| Crystal | Space group | System | Functional | Largest Ir–ligand distance in the first coordination shell [angstrom] | out-of-plane strain normal to (001) [%] |
|---|---|---|---|---|---|
| RuIr2NbO8 | Cmm2 | +1% biaxial strain in the (001) plane | PBEsol | 2.072 | -0.998 |